- YNiSi (Pnma), r2SCAN structure, axes b < a < c: LAK ρ₀λ product along a (constant mean free path approximation) 23.4 ×10⁻¹⁶ Ω m², b-axis ρ₀λ figure of merit in the constant-mean-free-path approximation 9.93 ×10⁻¹⁶ Ω m², ρ₀λ product along c (constant mean free path approximation) 21.8 ×10⁻¹⁶ Ω m², resistivity-mean free path product ρλ in the constant-λ approximation (from the orientationally averaged conductivity) 15.9 ×10⁻¹⁶ Ω m²
- ZrNiSb (Pnma), r2SCAN structure, axes b < a < c: r2SCAN ρ₀λ product along a (constant mean free path approximation) 15.4 ×10⁻¹⁶ Ω m², b-axis ρ₀λ figure of merit in the constant-mean-free-path approximation 24.2 ×10⁻¹⁶ Ω m², ρ₀λ product along c (constant mean free path approximation) 29.5 ×10⁻¹⁶ Ω m², resistivity-mean free path product ρλ in the constant-λ approximation (from the orientationally averaged conductivity) 21.4 ×10⁻¹⁶ Ω m²